At the r2SCAN+rVV10 level, cubic Ba2GeHg (Fm-3m, #225) shows a heat of formation of -0.66 eV per atom.
At the r2SCAN level, hexagonal Bi2Ge4LiMn6 (P6/mmm, #191) shows a heat of formation of 0.01 eV per atom.
According to r2SCAN+U, hexagonal FeO9V3 (P63/m, #176) has a heat of formation of -2.17 eV per atom.
At the r2SCAN+rVV10 level, RbLi2YSb2 (P-3m1) shows a heat of formation of -0.93 eV per atom.